| Formula | Space group | Case | Theory | Remark | Surface energy σ [J m⁻²] | expt. |
|---|---|---|---|---|---|---|
| Cu3 Ni1 | Pm-3m | (111) slab, 4.1-Å-thick slab | MEAM (force field) | - | 1.23 | - |
| TiO2 | P6222 | (11-20) surface, 6.7 Å film | DFT-PBE | doubtful: it includes the strain energy of another functional's geometry | 0.61 | TiO2 (rutile, P42/mnm): mean surface energy 2.2 J/m² (calorimetry) |
| PtNiSi2 | Pmc21 | (010) surface, 11.6 Å film | DFT-PBEsol | - | 2.33 | - |
| In1 Li3 | Fm-3m | (110) slab, 7.0-Å-thick slab | RPBE | doubtful: it includes the strain energy of another functional's geometry | 0.58 | - |